* WIr2Rh in Cmcm, orthorhombic: DFT-LDA (remark: doubtful: it includes the strain energy of another functional's geometry) alloy formation enthalpy from the P63/mmc parent compounds WIr3 and WRh3 -7.142 meV atom⁻¹